{"compound": "reactant complex of the gas-phase ligand exchange Ru(MeCp)2 + Al(CH3)3 → Ru(MeCp)(CH3) + Al(MeCp)(CH3)2", "system": "spin singlet", "method": "ωB97X-D3(BJ)", "length of the Ru–C bond that is cleaved in the reaction [Å]": 2.15, "Mayer bond order of the Ru–C bond broken in the reaction": 2.47, "length of the Al–C bond that is cleaved in the reaction [Å]": 1.98, "Mayer bond order of the Al–C bond broken in the reaction": 1.06, "Ru–C separation for the bond created by the reaction [Å]": 3.90, "MBO of the Ru–C bond that forms in the reaction": 0.00}
{"compound": "transition state of the gas-phase protolysis RuCp2 + CH3C(O)OH → Ru(CH3C(O)O)Cp + CpH", "system": "singlet pathway", "method": "ωB97X-D3(BJ)", "interatomic distance R(Ru-C) of the cleaving bond [Å]": 2.19, "MBO of the breaking Ru–C bond": 2.12, "interatomic distance R(H-O) of the cleaving bond [Å]": 1.80, "MBO of the breaking H–O bond": 0.08, "Ru-O distance (forming bond) [Å]": 2.91, "Mayer bond order (MBO) of the Ru–O bond being formed": 0.15}